With r2SCAN meta-GGA, we obtain for a (11-20) slab of PtFeO2 (R-3m) (6.9 Å thin film) an avg. NN distance rNN of 1.957 Å, a distance between the top and bottom atomic planes of the slab of 5.776 Å and a min. internuclear distance of 1.887 Å. With DFT (PBEsol), we obtain for a (110) slab of MnFe2Ge (t ≈ 8 Å, outermost Fe atoms replaced with Ru) (remark: doubtful) an avg. NN distance rNN of 2.429 Å, a vertical distance between the top and bottom atoms of 7.175 Å and a nearest-neighbour separation between a substitutional atom and the host film of 2.362 Å. Calculations on a (010) slab of VCoGe (Pnma) (3.6 Å thin film) with r2SCAN meta-GGA yield an avg. NN distance rNN of 2.299 Å, a distance between the top and bottom atomic planes of the slab of 2.770 Å and a min. internuclear distance of 2.265 Å. With r2SCAN meta-GGA, we obtain for a (311) slab of Ag (4.9 Å thin film) an avg. NN distance rNN of 2.790 Å, a distance between the top and bottom atomic planes of the slab of 3.383 Å and a min. internuclear distance of 2.790 Å. Calculations on a (11-20) slab of BaRu2O6 (P-31m) (5.3 Å thin film) with r2SCAN meta-GGA yield an avg. NN distance rNN of 1.897 Å, a distance between the top and bottom atomic planes of the slab of 4.694 Å and a min. internuclear distance of 1.723 Å. Calculations on a (10-10) film of Sr2Zn6Ga3 (about 13 Å thick (on the ordered crystal's own axes), with Tl for the outermost Ga) with DFT (PBEsol) yield an avg. NN distance rNN of 2.677 Å, a vertical distance between the top and bottom atoms of 12.79 Å and a nearest-neighbour separation between a substitutional atom and the host film of 2.845 Å. Calculations on a (10-10) slab of Hf3Ti3Ge2Si (P-62m) (6.0 Å thin film) with r2SCAN meta-GGA yield an avg. NN distance rNN of 2.625 Å, a distance between the top and bottom atomic planes of the slab of 4.454 Å and a min. internuclear distance of 2.522 Å. With r2SCAN meta-GGA, we obtain for a (11-20) slab of Sc2O (P-3m1) (4.8 Å thin film) an avg. NN distance rNN of 2.091 Å, a distance between the top and bottom atomic planes of the slab of 3.207 Å and a min. internuclear distance of 2.019 Å. Calculations on a (001) slab of Ni4Au2Sn7 (C2/m) (8.2 Å thin film) with r2SCAN meta-GGA yield an avg. NN distance rNN of 2.556 Å, a distance between the top and bottom atomic planes of the slab of 6.942 Å and a min. internuclear distance of 2.511 Å. With DFT (PBEsol), we obtain for a (11-20) slab of CsSnSbBr6 (P312) (11.2 Å thin film) an avg. NN distance rNN of 2.778 Å, a distance between the top and bottom atomic planes of the slab of 9.942 Å and a min. internuclear distance of 2.584 Å. With r2SCAN meta-GGA, we obtain for a (100) slab of Fe4RhPd4 (I4/mmm) (7.9 Å thin film) an avg. NN distance rNN of 2.530 Å, a distance between the top and bottom atomic planes of the slab of 6.696 Å and a min. internuclear distance of 2.426 Å. With r2SCAN meta-GGA, we obtain for a (0001) slab of La3Y2 (R-3m) (14.6 Å thin film) an avg. NN distance rNN of 3.587 Å, a distance between the top and bottom atomic planes of the slab of 11.69 Å and a min. internuclear distance of 3.566 Å. With DFT (PBEsol), we obtain for a (110) slab of PdNi4 (approximately 8 Å thick, {210} in cubic notation, with iron replacing the outermost nickel) an avg. NN distance rNN of 2.395 Å, a vertical distance between the top and bottom atoms of 6.967 Å and a nearest-neighbour separation between a substitutional atom and the host film of 2.336 Å. Calculations on a (110) slab of Ag2PbBr4 (C2/m) (8.5 Å thin film) with r2SCAN meta-GGA yield an avg. NN distance rNN of 2.649 Å, a distance between the top and bottom atomic planes of the slab of 6.853 Å and a min. internuclear distance of 2.566 Å. Calculations on a (110) slab of CrRu5Al4 (P4/mmm) (6.3 Å thin film) with r2SCAN meta-GGA (remark: doubtful) yield an avg. NN distance rNN of 2.539 Å, a distance between the top and bottom atomic planes of the slab of 4.249 Å and a min. internuclear distance of 2.495 Å. With r2SCAN meta-GGA, we obtain for a (010) slab of Pd4BiAs3 (Imm2) (12.0 Å thin film) an avg. NN distance rNN of 2.529 Å, a distance between the top and bottom atomic planes of the slab of 11.02 Å and a min. internuclear distance of 2.442 Å. With r2SCAN meta-GGA, we obtain for a (110) slab of WCo2Al (P4/mmm) (7.6 Å thin film) an avg. NN distance rNN of 2.443 Å, a distance between the top and bottom atomic planes of the slab of 6.163 Å and a min. internuclear distance of 2.389 Å. Calculations on a (001) slab of Li2O (P4_2/mnm) (9.2 Å thin film) with HSE06 hybrid DFT yield an avg. NN distance rNN of 1.824 Å, a distance between the top and bottom atomic planes of the slab of 7.476 Å and a min. internuclear distance of 1.741 Å. Calculations on a (001) slab of NbW2Mo8 (C2/m) (11.9 Å thin film) with r2SCAN meta-GGA yield an avg. NN distance rNN of 2.622 Å, a distance between the top and bottom atomic planes of the slab of 10.96 Å and a min. internuclear distance of 2.508 Å. With r2SCAN meta-GGA, we obtain for a (100) slab of SrCuO2 (Cmcm) (5.4 Å thin film) an avg. NN distance rNN of 1.996 Å, a distance between the top and bottom atomic planes of the slab of 3.987 Å and a min. internuclear distance of 1.861 Å. Calculations on a (11-20) slab of Ti3Ru4Zn (R-3m) (8.6 Å thin film) with r2SCAN meta-GGA yield an avg. NN distance rNN of 2.545 Å, a distance between the top and bottom atomic planes of the slab of 6.679 Å and a min. internuclear distance of 2.477 Å. Calculations on a (100) film of TlCu3Se2 (about 14 Å thick, with S for the outermost Se) with DFT (PBEsol) yield an avg. NN distance rNN of 2.499 Å, a vertical distance between the top and bottom atoms of 11.94 Å and a nearest-neighbour separation between a substitutional atom and the host film of 2.291 Å. Calculations on the (110) surface of NaCuC2 (P4/mmm) (7.9 Å film) with HSE06 hybrid DFT yield an avg. NN distance rNN of 1.756 Å, a distance between the top and bottom atomic planes of the slab of 5.478 Å and a min. internuclear distance of 1.239 Å. With DFT (PBEsol), we obtain for a (110) slab of Cs2Rh2NiS4 (slab thickness of about 8 Å, indexed in the ordered cell, S atoms nearest the surface replaced with O) an avg. NN distance rNN of 2.242 Å, a vertical distance between the top and bottom atoms of 6.542 Å and a nearest-neighbour separation between a substitutional atom and the host film of 1.844 Å.